First-principles data

r²SCAN+rVV10 run on (101) surface of α-cristobalite SiO2 with 4.9 Q³ silanols/nm², band of the Mo-N stretch of N bonded to two C and Mo (one mode per cell) at the reacting site after the step O-H* + Mo(NtBu)2(NMe2)2 → O-Mo(NtBu)2(NMe2)* + HNMe2, A_cell = 1.6 nm² (remark: such values missed their lab check in r2SCAN+rVV10; the product may have lower forms) finished: harmonic vibrational wavenumber ν̃ = 591 1/cm, harmonic band position after H → D exchange = 534 1/cm